Computed values

an O vacancy near the interface of SiO2 on the polar faces of 4H-SiC, 0.7 Å into the amorphous SiO2 from interface 2, the C face, (000-1), of 4H-SiC against SiO2, at a site bonded to 1 C + 1 Si
functional: HSE06 hybrid DFT
remark: one site in one model
net magnetic moment (spin only) in charge state 0: 0.00 μB
shortest distance between neighbouring atoms across the vacancy, C-Si, charge state 0: 2.03 angstrom

an O vacancy with added H and F near the interface of amorphous SiO2 on amorphous InGaZnO4 (model 2), 2.3 Å into the amorphous InGaZnO4 from interface 1
functional: HSE06 hybrid DFT
remark: one site in one model
net magnetic moment (spin only) in charge state +2: 0.00 μB